We ran r²SCAN-D4/SMD//B3LYP-D4 on H2O2-mediated oxidation of the SiGe model compound Si(GeH3)(OH)2–H at the Si–H bond in water (reactants plus 3 explicit H2O, etchant conc. 1 M, multistep oxidative route) (remark: this method missed its lab check; the change with temperature is unreliable) and found that its log10 of the per-bond transition state theory rate in s⁻¹ at 80 °C in 1 M etchant is 1.9.

We ran PBE0-D3(BJ)/SMD//B3LYP-D4 on the aqueous cleavage of the Si-C bond of SiF-CH2 at a corner of the cage Si4(CH2)6, whose other corners bear H (a cluster model of SiC) by F⁻ (3 further explicit waters, etchant at 1 mol/L, associative path) (remark: this method missed its lab check; the change with temperature is unreliable) and found that its log10 of the per-bond transition state theory rate in s⁻¹ at 80 °C in 1 M etchant is -13.7.

We ran PBE0-D3(BJ)/SMD//B3LYP-D4 on the aqueous Ge(OH)2F-SiH3 + F⁻ reaction (Ge–Si cleavage, SiGe cluster model) (associative pathway, 3 additional explicit waters, etchant concentration 1 mol/L) (remark: this method missed its lab check; the change with temperature is unreliable; B3LYP-D4 and ωB97M-V disagree, so the saddle may be misplaced; ωB97M-V's barriers for Ge and SiGe are far above those from measured etch rates) and found that its log10 of the per-bond transition state theory rate in s⁻¹ at 80 °C in 1 M etchant is -11.2.

When H2O2-mediated oxidation of the SiGeSn model compound Si(SiH3)(SnH3)(OH)–H at the Si–H bond in water (microsolvated by 3 additional waters, 1 mol/L etchant, concerted oxidation) is calculated with LC-ωPBE-D3(BJ)/SMD//B3LYP-D4 (remark: this method missed its lab check; the change with temperature is unreliable; B3LYP-D4 and ωB97M-V disagree, so the saddle may be misplaced; a lower path may exist), the log10 of the per-bond transition state theory rate in s⁻¹ at 80 °C in 1 M etchant is -15.9.

We ran r²SCAN-D4/SMD//B3LYP-D4 on the aqueous cleavage of the Si-N bond of Si(NH2)2-NH in the ring Si(NH2)2NH(SiH2NH) (a cluster model of silicon nitride) by water (3 additional explicit water molecules, pure water, associative mechanism) (remark: this method missed its lab check; the change with temperature is unreliable; ωB97M-V's Si-N barriers are far below those from measured etch rates) and found that its log₁₀(k_TST/s⁻¹) per bond (pure H₂O, 80 °C) is 2.5 and its log₁₀(k_TST/s⁻¹) per bond (pure H₂O, 160 °C) is 2.9.

We ran ωB97M-V/C-PCM//B3LYP-D4 on the aqueous cleavage of the Si-O bond of Si(NH2)2(OH)-OSiH3 (a cluster model of silicon oxynitride) by HF with H3O⁺ (3 further explicit waters, etchant at 1 mol/L, its parts already together, associative path) (remark: this method missed its lab check; the change with temperature is unreliable; probably overstates the barrier, as another protonated group would leave first) and found that its log10 of the Eyring rate constant per bond (s⁻¹) at 80 °C and 1 M preassociated etchant is 7.6.

When the aqueous cleavage of the Si-Si bond of SiH(SiH3)2-SiH3 (a cluster model of silicon) by NH2O⁻ (3 further explicit waters, etchant at 1 mol/L, associative path) is calculated with DLPNO-CCSD(T)/CBS//B3LYP-D4 plus ωB97M-V/SMD solvation (remark: this method missed its lab check; the change with temperature is unreliable), the log10 of the per-bond transition state theory rate in s⁻¹ at 80 °C in 1 M etchant is -0.7.

When Ge–Ge scission by F⁻ in aqueous media (germanium modeled as the Ge(OH)3–GeH3 cluster) (associative pathway, 3 additional explicit waters, etchant concentration 1 mol/L) is calculated with LC-ωPBE-D3(BJ)/SMD//B3LYP-D4 (remark: this method missed its lab check; the change with temperature is unreliable; ωB97M-V's barriers for Ge and SiGe are far above those from measured etch rates), the log10 of the per-bond transition state theory rate in s⁻¹ at 80 °C in 1 M etchant is -10.6.

We ran PBE0-D3(BJ)/SMD//B3LYP-D4 on aqueous Si–O hydrolysis (cluster: SiF3-OSi(OH)3, model for: SiO2, reagent: H2O, assisting species: HF) (associative pathway, 3 additional explicit waters, etchant concentration 1 mol/L) (remark: this method missed its lab check; the change with temperature is unreliable) and found that its log10 of the per-bond transition state theory rate in s⁻¹ at 80 °C in 1 M etchant is 4.8.

We ran PBE0-D3(BJ)/SMD//B3LYP-D4 on the aqueous cleavage of the B-F bond of [B(OH)3-F]⁻ by OH⁻ (3 further explicit waters, etchant at 1 mol/L, dissociative path) (remark: this method missed its lab check; the change with temperature is unreliable; continuum solvation is poor at so high a charge) and found that its log10 of the per-bond transition state theory rate in s⁻¹ at 80 °C in 1 M etchant is 2.9.

We ran LC-ωPBE-D3(BJ)/SMD//B3LYP-D4 on the aqueous oxidation of the Si-Si bond of SiH(OH)2-SiH3 (a cluster model of silicon) by peracetic acid (3 further explicit waters, etchant at 1 mol/L, multistep oxidation) (remark: this method missed its lab check; the change with temperature is unreliable) and found that its log10 of the per-bond transition state theory rate in s⁻¹ at 80 °C in 1 M etchant is -1.4.

When the cleavage of the Si–N bond of the silicon nitride cluster model Si(OH)F2-NHSiH3 by H3PO4 in aqueous solution (associative pathway, 3 additional explicit waters, etchant concentration 1 mol/L) is calculated with LC-ωPBE-D3(BJ)/SMD//B3LYP-D4 (remark: this method missed its lab check; the change with temperature is unreliable; ωB97M-V's Si-N barriers are far below those from measured etch rates), the log10 of the per-bond transition state theory rate in s⁻¹ at 80 °C in 1 M etchant is 6.9 and the log10 of the per-bond transition state theory rate in s⁻¹ at 160 °C in 1 M etchant is 5.8.

We ran ωB97M-V/C-PCM//B3LYP-D4 on the aqueous oxidation of the Si-H bond of Si-H at a corner of a ten-atom cage cut from silicon and capped with H, as on a (111) face (a cluster model of silicon) by peracetic acid (microsolvated by 3 additional waters, 1 mol/L etchant, concerted oxidation) (remark: this method missed its lab check; the change with temperature is unreliable; B3LYP-D4 and ωB97M-V disagree, so the saddle may be misplaced; probably too high, as this functional overestimates saddles with a long O-O bond) and found that its log10 of the per-bond transition state theory rate in s⁻¹ at 80 °C in 1 M etchant is -10.2.

We ran r²SCAN-D4/SMD//B3LYP-D4 on the breaking of the Si-O bond in a cluster model of SiO2, Si(OH)2F-OSiH3, on reaction with H2SO4 in the aqueous phase (with 3 extra water molecules treated explicitly, 1 mol L⁻¹ preassembled etchant, via an associative pathway) (remark: this method missed its lab check; the change with temperature is unreliable) and found that its log10 of the Eyring rate constant per bond (s⁻¹) at 80 °C and 1 M preassociated etchant is 1.2 and its log10 of the Eyring rate constant per bond (s⁻¹) at 160 °C and 1 M preassociated etchant is 1.4.

When dimer opening by OH⁻ in water at the Si-Si bond of SiF-Si (silicon cluster model: Si9 cage from Si(100), H-terminated) (associative pathway, 3 additional explicit waters, etchant concentration 1 mol/L) is calculated with PBE0-D3(BJ)/SMD//B3LYP-D4 (remark: this method missed its lab check; the change with temperature is unreliable), the log10 of the per-bond transition state theory rate in s⁻¹ at 80 °C in 1 M etchant is 5.0.

When the aqueous reaction Si(OCH2CH3)3-OCH2CH3 + H3O⁺ (acid hydrolysis of the Si-O bond) (associative pathway, 3 additional explicit waters, etchant concentration 1 mol/L) is calculated with LC-ωPBE-D3(BJ)/SMD//B3LYP-D4 (remark: this method missed its lab check; the change with temperature is unreliable; probably too high, as the hydronium must stay beside the bond), the log10 of the per-bond transition state theory rate in s⁻¹ at 80 °C in 1 M etchant is -1.6 and the log10 of the per-bond transition state theory rate in s⁻¹ at 160 °C in 1 M etchant is -0.7.